Calculated properties

Crystal	Space group	Case	Theory	Result
As2Se3	C2/m	sheet, 2 layers	PBE+D3(BJ)	cleavage energy 0.53 J/m²
MoGeSi	I4mm	(110) surface, 11.6 Å film	MACE-MPA-0 (machine-learned potential)	surface energy 1.53 J/m²